Computed values

When Fm-3m Co(111) on Cmcm V2B3(010) is calculated with r²SCAN+rVV10, the ideal work of separation is 4.62 J m-2, the shortest interatomic distance across the interface is 2.36 Å and the ΔΦ (Co relative to V2B3) is 0.993 eV.

When CoSi(100) (P213)/MnO2(100) (P42/mnm) is calculated with r²SCAN+rVV10 with HSE06 band edges (remark: this method failed a lab check: a barrier's change between two metals on one substrate), the electron Schottky barrier is 0.256 eV and the hole Schottky barrier is 1.52 eV.

When SrN2O6(111) (Pa-3) with a MoS2(0001) (P63/mmc) overlayer is calculated with r²SCAN+rVV10, the ideal work of separation is 0.201 J m-2, the shortest interatomic distance across the interface is 3.08 Å and the interface dipole (ID) is 0.00522 eV.

When Te2O5(001) (P21) with a HfO2(10-1) (P21/c) overlayer is calculated with r²SCAN+rVV10, the ideal work of separation is 1.29 J m-2, the shortest interatomic distance across the interface is 1.94 Å and the interface dipole (ID) is -1.35 eV.

We ran r²SCAN on Ni2Si on a Cd2SeTe(110) substrate and found that its interface energy is 1.44 J m-2.

When the Ga2O3(01-12) (R-3c)/Al2O3(01-12) (R-3c) heterojunction, coincidence cell 2 is calculated with r²SCAN+rVV10 with HSE06 band edges, the Ev(Ga2O3) - Ev(Al2O3) is 0.359 eV and the Ec(Ga2O3) - Ec(Al2O3) is -3.20 eV. Experimentally, the interface of Ga2O3 with Al2O3 has a conduction band offset of 2.23 eV (Al2O3's edge is the higher, film, Al2O3 by ALD, type I, error 0.6 eV, XPS and REELS gaps). Experimentally, the interface of Ga2O3 with Al2O3 (γ) has a valence band offset of 0.5 eV (Ga2O3's edge is the higher, film, Al2O3 by pulsed laser deposition).

We ran r²SCAN+rVV10 with HSE06 band edges on the InGaSb2(100) (P-4m2) [zincblende (110)]/Ca2AsI(10-14) (R-3m) heterojunction, coincidence cell 2 and found that its Ev(InGaSb2) - Ev(Ca2AsI) is 0.787 eV and its Ec(InGaSb2) - Ec(Ca2AsI) is -1.20 eV.

When Al2O3(0001) (R-3c) with a Fe2O3(0001) (R-3c) overlayer is calculated with r²SCAN+rVV10, the ideal work of separation is 3.76 J m-2, the shortest interatomic distance across the interface is 1.99 Å and the interface dipole (ID) is -1.83 eV.